rigid-ion Morse (force field) predicts that triclinic ordered Mg0.5Zn0.5O [P-1, No. 2] has an energy relative to the ordered C2/m structure of 0.273 meV atom⁻¹.